First-principles data

RhLiF₆(011̄2) slab [R3̄], F-terminated, with 2 F beneath, from the bulk band edges by hybrid DFT (HSE06) → electron affinity (EA) 8.25 eV
HgCu₂SiTe₂Se₂(110) slab [C2], terminated by half a plane of Hg, with Se beneath, from the bulk band edges by hybrid DFT (HSE06) → electron affinity (EA) 4.14 eV